r2SCAN+rVV10 run on C20H32Ag2N6O6P2 (No. 2) finished: cell volume per atom = 8.9 Å^3/atom
r2SCAN shifted to the HSE06 gap + spin-orbit coupling run on RbLi2BiI6 (R-3) finished: RI at 589 nm (polarization ⊥ c) = 2.47, refractive index nc at 589 nm = 2.30
r2SCAN run on davemaoite (monocalcium silicate) (No. 221) finished: energy spacing of the two uppermost valence bands = 0.00 eV
r2SCAN run on Ni9La2Ba (No. 166) finished: bulk modulus = 112 GPa
r2SCAN run on MgIrO4 (Pnc2) finished: absolute value of the spin moment μS at the Ir site (SOC included) = 0.68 μ_B
r2SCAN run on Ir3RuZr4 (No. 139), Mössbauer hyperfine parameters of 99Ru finished: isomer shift at Ru nuclei with respect to a metallic Ru absorber = -0.14 mm/s, Ru quadrupole coupling constant = 0.08 mm/s, electric field gradient (EFG) Vzz at ruthenium nuclei = 1.00 ×10²¹ V/m², ηQ(Ru) = 0.00
r2SCAN+U run on Mn6O7F5 (Cm) finished: E_f = -2.27 eV atom⁻¹
r2SCAN run on Ga2Mg6N (No. 225) finished: density of states at the Fermi energy = 0.39 per eV per atom
r2SCAN+rVV10 run on rubidium hexaiodopalladate(IV) (No. 225) finished: Drude plasma energy ħΩ_p = 0.70 eV, root-mean-square Fermi velocity = 2.13 ×10⁵ m/s, product of electrical resistivity ρ and carrier mean free path λ = 256 ×10⁻¹⁶ Ω m²
r2SCAN run on Bi2NaSb3O11 (No. 201) finished: minimum antimony–oxygen bond distance d_min = 1.96 Å, minimum bismuth–oxygen bond distance d_min = 2.20 Å, minimum sodium–oxygen bond distance d_min = 2.44 Å
r2SCAN run on Bi2Ni3 (No. 72) finished: Drude plasma energy ħΩ_p = 3.05 eV, root-mean-square Fermi velocity = 2.82 ×10⁵ m/s, product of electrical resistivity ρ and carrier mean free path λ = 16.4 ×10⁻¹⁶ Ω m², ωp,min = 2.07 eV, largest principal value of ωp = 4.09 eV, product of bulk resistivity and mean free path (ρ0λ) along the optimal axis = 9.37 ×10⁻¹⁶ Ω m²
r2SCAN run on Zn3AuLa4 (No. 123) finished: perceptual lightness L* = 83, a* (CIELAB colour) = -5, colour coordinate b* = 0.00, C*ab = 5